## pristine (100) surface of TiN, reaction RuO4 → RuO3* + O* at a full inhibitor layer of butyltrihydroxysilane (bound by Si(nBu)(OH)3 → SiC4H11O3* + ½ H2; 5.6 per nm²), 1.78 nm² supercell, gas pressure 10 Pa
transition-state theory on rev-vdW-DF2//r2SCAN+rVV10 results
remark: not checked against measurements; from a constrained structure, not a true saddle; the final products' energy is unknown; with estimated vibrations
log10 of the net rate per site in s⁻¹, ignoring competing reactions (150 °C): -39.4
log10 of the net rate per site in s⁻¹, ignoring competing reactions (250 °C): -32.0
log10 of the net rate per site in s⁻¹, ignoring competing reactions (350 °C): -26.9

## α-cristobalite SiO$_2$(101) with a surface OCH$_3$ density of 4.9 nm⁻², reaction MoCl5 → MoCl4* + Cl* (opening one of the surface's Si-O bonds), 1.63 nm² supercell, gas pressure 10 Pa
transition-state theory on HSE06-D3(BJ)//r2SCAN+rVV10 results
remark: r2SCAN+rVV10 missed its lab check on sticking probabilities; a lower path may exist; the product can fall back, so it assumes a further step that takes 1 s; with estimated vibrations
log10 of the net rate per site in s⁻¹, ignoring competing reactions (150 °C): -30.0
log10 of the net rate per site in s⁻¹, ignoring competing reactions (250 °C): -25.0
log10 of the net rate per site in s⁻¹, ignoring competing reactions (350 °C): -23.2
log10 of the net rate per site in s⁻¹, ignoring competing reactions (450 °C): -22.1

## bare Ru(0001) surface, reaction Ru(tmm)(CO)3 → C7H5O3Ru* + H* (by C-H scission; Ru(tmm)(CO)3 = tricarbonyl(trimethylenemethane)ruthenium) at a full inhibitor layer of FC6H4NH2 (bound by FC6H4NH2 → C6H5NF* + ½ H2; 2.5 per nm²), 1.57 nm² supercell, gas pressure 10 Pa
transition-state theory on r2SCAN+rVV10 results
remark: not checked against measurements; assumes that the H is carried off; from a constrained structure, not a true saddle; the top may be a constrained point on the way into the layer; with estimated vibrations
log10 of the net rate per site in s⁻¹, ignoring competing reactions (150 °C): -10.6
log10 of the net rate per site in s⁻¹, ignoring competing reactions (250 °C): -8.8
log10 of the net rate per site in s⁻¹, ignoring competing reactions (350 °C): -7.6

## OH-terminated amorphous HfO$_2$ (6.7 OH nm⁻²), reaction O-H* + HfCp(NMe2)3 → O-Hf(C5H5)(NMe2)2* + HNMe2 (HfCp(NMe2)3 = (cyclopentadienyl)tris(dimethylamido)hafnium) at a full inhibitor layer of trimethoxy(phenyl)silane (bound by SiPh(OMe)3 + H* → SiC8H11O2* + CH4O; 2.5 per nm²), 1.19 nm² supercell, gas pressure 10 Pa
transition-state theory on rev-vdW-DF2//r2SCAN+rVV10 results
remark: not checked against measurements; a structure isn't fully relaxed; from a constrained structure, not a true saddle; one patch of a glass that a learned potential made; the final products' energy is unknown; with estimated vibrations
log10 of the net rate per site in s⁻¹, ignoring competing reactions (150 °C): -73.0
log10 of the net rate per site in s⁻¹, ignoring competing reactions (250 °C): -60.4
log10 of the net rate per site in s⁻¹, ignoring competing reactions (350 °C): -51.9

## bare W(110) surface, reaction MoCl5 → MoCl5* (between the inhibitors) at a full inhibitor layer of CF3C2H4SH (bound by CF3C2H4SH → C3H4SF3* + ½ H2; 6.1 per nm²), less one molecule per cell,, 1.48 nm² supercell, gas pressure 10 Pa
transition-state theory on rev-vdW-DF2//r2SCAN+rVV10 results
remark: not checked against measurements; from a constrained structure, not a true saddle; the inhibitors move aside, over an unknown barrier; the reference layer relaxed to a lower form; the top may be a constrained point on the way into the layer; with estimated vibrations
log10 of the net rate per site in s⁻¹, ignoring competing reactions (250 °C): -15.3
log10 of the net rate per site in s⁻¹, ignoring competing reactions (400 °C): -12.2
log10 of the net rate per site in s⁻¹, ignoring competing reactions (550 °C): -10.2

## bare Mo(110) surface, reaction MoOF4 → MoOF3* + F* at a full inhibitor layer of acetic acid (bound by AcOH → C2H3O* + O* + ½ H2; 3.9 per nm²), 1.54 nm² supercell, gas pressure 10 Pa
transition-state theory on r2SCAN+rVV10 results
remark: not checked against measurements; the product can fall back, so it assumes a further step that takes 1 s; with estimated vibrations
log10 of the net rate per site in s⁻¹, ignoring competing reactions (250 °C): -1.2
log10 of the net rate per site in s⁻¹, ignoring competing reactions (400 °C): -1.0
log10 of the net rate per site in s⁻¹, ignoring competing reactions (550 °C): -2.4

## bare Cu(111) surface, reaction RuO4 → RuO3* + O* at a full inhibitor layer of butyltrihydroxysilane (bound by Si(nBu)(OH)3 → SiC4H11O3* + ½ H2; 5.4 per nm²), 1.48 nm² supercell, gas pressure 10 Pa
transition-state theory on rev-vdW-DF2//r2SCAN+rVV10 results
remark: not checked against measurements; a higher saddle may lie on the way; from a constrained structure, not a true saddle; the inhibitors move aside, over an unknown barrier; the product can fall back, so it assumes a further step that takes 1 s; the reference layer relaxed to a lower form; with estimated vibrations
log10 of the net rate per site in s⁻¹, ignoring competing reactions (150 °C): -44.3
log10 of the net rate per site in s⁻¹, ignoring competing reactions (250 °C): -38.2
log10 of the net rate per site in s⁻¹, ignoring competing reactions (350 °C): -34.0

## bare NiAl(110), reaction [C4H9S]* + HfCl4 → Cl* + [C4H9S]HfCl3 at a full inhibitor layer of butanethiol (bound by BuSH → C4H9S* + ½ H2; 6.5 per nm²), less one molecule per cell,, 0.92 nm² cell, gas at 10 Pa
transition-state theory on rev-vdW-DF2//r2SCAN+rVV10 results
remark: not checked against measurements; a structure isn't fully relaxed; from a constrained structure, not a true saddle; the final products' energy is unknown; the reference layer relaxed to a lower form; the top may be a constrained point on the way into the layer; with estimated vibrations
log10 of the net rate per site in s⁻¹, ignoring competing reactions (150 °C): -39.1
log10 of the net rate per site in s⁻¹, ignoring competing reactions (250 °C): -31.6
log10 of the net rate per site in s⁻¹, ignoring competing reactions (350 °C): -26.5